First-principles data

formula	space group	system	method	mean tensile surface stress (τ_11 + τ_22)/2 [N/m]
(100) Y3RuPd2 surface	P4/mmm	terminated by half a plane of RuPd2, with 3 Y beneath	r2SCAN meta-GGA	0.4
(103) YbHCl surface	P4/nmm	YbCl-terminated, with H beneath	r2SCAN meta-GGA	0.3
(0001) Sr2Ca(PO4)2 surface	R-3m	Sr-terminated, with 3 O beneath	r2SCAN meta-GGA	0.3
(100) Zn2Sn2As3P surface	C2	terminated by half a plane of As, with ZnSn beneath	r2SCAN+rVV10	1.1
(0001) Ba3MnN3 surface	P63/m	Ba3MnN3-terminated, with Ba3MnN3 beneath	r2SCAN meta-GGA	0.6
HfNiCuSi2	I-4m2	(001) surface, ending in half a plane of NiCu over Si	r2SCAN meta-GGA	0.5
(010) La4CoSnBi surface	Cmcm	La-terminated, with La and SnBi beneath	r2SCAN meta-GGA	0.6
(111) cubic Ag2O surface	Pn-3m	O-terminated, with 4 Ag beneath	r2SCAN meta-GGA	0.7
(001) K2Mo2O7 surface	P-1	O-terminated, with K beneath	r2SCAN meta-GGA	0.5
(010) Ga2SnSe4 surface	Cccm	terminated by half a plane of Sn, with Se beneath	r2SCAN+rVV10	0.0
(10-10) Zr3C2S surface	P63/mmc	terminated by 0.5 S (out of ZrS), with Zr (out of ZrC), C (out of ZrC), ZrS0.5 (out of ZrS) and ZrC beneath	r2SCAN meta-GGA	2.3
(010) double perovskite La2ZnIrO6 surface	-	terminated by 2 O, with La beneath	r2SCAN meta-GGA	0.9
Y2PdCuAl4	Amm2	(100) surface, ending in half a plane of YCu over Al	r2SCAN meta-GGA	1.5
(111) rock-salt TaC surface	-	terminated by half a plane of Ta, with C beneath	r2SCAN meta-GGA	0.6
(101) CeRh2Ge2 surface	I4/mmm	Ge-terminated, with Rh beneath	r2SCAN meta-GGA	1.7
BaRu2Ge2	Fddd	(010) surface, ending in Ge over BaRu2	r2SCAN meta-GGA	1.5